DFT results

## a-Si₂N₂O (NH₂: 1.7 nm⁻², OH: 3.4 nm⁻², NH: 3.4 nm⁻²), reaction N-H* + Ru(PhEt)(Et-chd) → N-Ru(PhEt)(Et-chd·H)* (Ru(PhEt)(Et-chd) = (1-ethyl-1,4-cyclohexadiene)(ethylbenzene)ruthenium), supercell area of 1.18 nm²
HSE06-D3(BJ)//r2SCAN+rVV10 results
remark: r2SCAN+rVV10 missed its lab check on barriers; a lower path may exist; its edge-sharing tetrahedra may be unusually reactive; one patch of a glass that a learned potential made; the slab has a lower form
ΔE‡ (from the adsorbed state): 1.87 eV
apparent barrier (transition state vs. separated reactants): 0.79 eV

## bare Cu(111) as against amorphous Al₂O₃ with 7.2 × 10¹⁴ OH/cm², initial uptake of (cyclopentadienyl)trimethoxohafnium with no inhibitor, 10 Pa precursor partial pressure
transition-state theory on optB88-vdW//r2SCAN+rVV10 (no better than guessing on published processes) results
remark: r2SCAN+rVV10 missed its lab check on sticking probabilities; first steps on ideal surfaces, not a film's selectivity; one patch of a glass that a learned potential made; the slab has a lower form; this approach missed its lab check on selectivity
log10 of the Cu(111)/Al₂O₃ uptake rate ratio at 250 °C: -6.0

## native oxide of molybdenum, modeled as amorphous MoO₃ with 4.1 OH per nm², reaction Ru(EtCp)(dmpd) → RuC14H20* (in which its Ru-C bond parts; Ru(EtCp)(dmpd) = (2,4-dimethylpentadienyl)(ethylcyclopentadienyl)ruthenium), supercell area of 1.46 nm²
rev-vdW-DF2//r2SCAN+rVV10 results
remark: r2SCAN+rVV10 missed its lab check on barriers; a spin crossing wasn't calculated; an approximate top, which may be no true saddle; an electron probably moves on adsorption; its electronic state is in doubt; one patch of a glass that a learned potential made; the adsorbed molecule is an ion; the path was followed in a higher electronic state
ΔE‡ (from the adsorbed state): 0.74 eV

## a-HfO₂ (6.7 OH/nm²), reaction Hf(NMe2)4 → HfC8H24N4(H)* (in which the surface's O-H bond parts, with what it took from the surface in brackets; Hf(NMe2)4 = tetrakis(dimethylamido)hafnium) at a full inhibitor layer of (dimethylamino)dimethyl(3,3,3-trifluoropropyl)silane (bound by SiMe2(C2H4CF3)(NMe2) + H* → SiC5H10F3* + C2H7N; 1.7 per nm²), supercell area of 1.19 nm²
HSE06-D3(BJ)//r2SCAN+rVV10 results
remark: not checked against measurements; one patch of a glass that a learned potential made
apparent barrier (transition state vs. separated reactants): -0.08 eV
ΔE‡ (from the adsorbed state): 0.76 eV